- O2 adsorbed on amorphous SiO2 with 2.1 OSiMe3 and 2.1 OH per nm², intact molecule, surface coverage 0.69 nm^-2: HSE06-D3//r2SCAN+rVV10 (remark: not checked against measurements; one small patch, and a learned potential made the glass; the surface is metastable, as it has a lower form; at best metastable, as a reacted form is lower in r2SCAN+rVV10) adsorbate binding energy E_b (more negative = stronger binding) -0.15 eV